DFT results

According to r2SCAN, an O atom (bonded to 1 In and 1 Ga; 3.28 Å from the defect) at an O vacancy (charge 0; the missing O was bonded to 1 In, 1 Ga and 2 Zn; nearest metals Ga at 1.7 Å, Zn at 1.7 Å, In at 2.6 Å, Zn at 2.8 Å and Ga at 3.7 Å) in amorphous InGaZnO4 generated with a cooling rate of 3 K/ps (remark: not checked against measurements; a learned potential made the glass; with the core hole its sign may differ) has an O 1s binding energy shift without final-state effects, relative to the O average in the defect-free film of -0.65 eV and an O 1s binding energy shift in the initial-state approximation, relative to the same atom without the defect of -0.05 eV.